At the r²SCAN level, NbSeTe (P3̄m1) shows a density of states N(E) averaged over approximately E_F ± 0.2 eV of 0.938 states/eV per atom.

At the r2SCAN+rVV10 level, a film, in (112̄0) orientation, of dicalcium nitride (about 9 Å thick, with Ba for the outermost Ca) shows a density of states N(E) averaged over approximately E_F ± 0.2 eV of 0.333 states/eV per atom.

According to WC, a film, in (010) orientation, of PdIn₂ (about 7 Å thick ({100} on the underlying tetragonal axes), with Ga for the outermost In) (remark: doubtful) has a density of states N(E) averaged over approximately E_F ± 0.2 eV of 0.362 states/eV per atom.

At the PBE level, CoCuSi2 (Pmc21) shows a density of states N(E) averaged over approximately E_F ± 0.2 eV of 0.300 states/eV per atom.

According to r²SCAN, the (101̄0) surface of Ti₂CN (P3̄m1) (5.2 Å film) has a density of states N(E) averaged over approximately E_F ± 0.2 eV of 0.763 states/eV per atom.

According to PBEsol, the (112̄0) surface of VWCN (R3m) (4.6 Å film) has a density of states N(E) averaged over approximately E_F ± 0.2 eV of 0.564 states/eV per atom.

At the PBEsol level, the (100) surface of NbW₂CN₂ (C2) (12.1 Å film) shows a density of states N(E) averaged over approximately E_F ± 0.2 eV of 0.350 states/eV per atom.

At the PBE level, the (001) surface of MgCuAl₂ (Cmcm) (14.1 Å film) shows a density of states N(E) averaged over approximately E_F ± 0.2 eV of 0.377 states/eV per atom.

At the PBE+D3(BJ) level, a sheet of PtSTe (P63mc) (2 layers) shows a density of states N(E) averaged over approximately E_F ± 0.2 eV of 0.749 states/eV per atom.

At the r²SCAN level, FeCo2 (Cmcm) shows a density of states N(E) averaged over approximately E_F ± 0.2 eV of 0.875 states/eV per atom, a spin polarization near E_F of -72.43 % and a maximum spin magnetic moment on a single atom of 2.808 μB.

According to LDA, a (001) film of Nb (about 10 Å thick) has a density of states N(E) averaged over approximately E_F ± 0.2 eV of 1.053 states/eV per atom.

According to PBEsol, the (101̄0) surface of Re₂C (P6₃/mmc) (5.0 Å film) has a density of states N(E) averaged over approximately E_F ± 0.2 eV of 0.657 states/eV per atom.

According to r2SCAN+SOC, InBTeF₄ (F4̄3m) (remark: doubtful) has a density of states N(E) averaged over approximately E_F ± 0.2 eV of 0.077 states/eV per atom.

At the PBEsol level, V₂HfTa₂C₅ (Imm2) shows a density of states N(E) averaged over approximately E_F ± 0.2 eV of 0.427 states/eV per atom.

At the RPBE level, the (112̄0) surface of InBP₂ (R3m) (5.5 Å film) shows a density of states N(E) averaged over approximately E_F ± 0.2 eV of 0.109 states/eV per atom.

At the LDA level, the (001) surface of tetragonal WSi2 (I4/mmm) (3.9 Å film) shows a density of states N(E) averaged over approximately E_F ± 0.2 eV of 1.135 states/eV per atom.

At the LDA level, the (11-20) surface of InAlBi2 (R-3m) (8.5 Å film) shows a density of states N(E) averaged over approximately E_F ± 0.2 eV of 0.581 states/eV per atom.

According to PBE, the (001) surface of S (Pm-3m) (10.2 Å film) (remark: doubtful: the cells may differ in a second way, such as a distortion that only some of them made, so their differences needn't come from the stated change) has a density of states N(E) averaged over approximately E_F ± 0.2 eV of 0.503 states/eV per atom.

According to r²SCAN, the (112̄0) surface of molybdenum phosphide (P6̄m2) (8.0 Å film) has a density of states N(E) averaged over approximately E_F ± 0.2 eV of 0.886 states/eV per atom.

According to PBE, IrCuAl₄ (I422) has a density of states N(E) averaged over approximately E_F ± 0.2 eV of 0.386 states/eV per atom.

At the PBEsol level, PtCu3 (Pm-3m) shows a density of states N(E) averaged over approximately E_F ± 0.2 eV of 0.453 states/eV per atom.

According to PBE, the (001) surface of Zr₂Ti₃N₅ (C2/m) (4.9 Å film) has a density of states N(E) averaged over approximately E_F ± 0.2 eV of 0.411 states/eV per atom.

According to PBE, the (110) surface of HfPdBi (I4mm) (11.9 Å film) has a density of states N(E) averaged over approximately E_F ± 0.2 eV of 0.720 states/eV per atom.

At the LDA level, a two-dimensional crystal of TiSnSSe₃ (Cm) (2 layers) shows a density of states N(E) averaged over approximately E_F ± 0.2 eV of 0.230 states/eV per atom.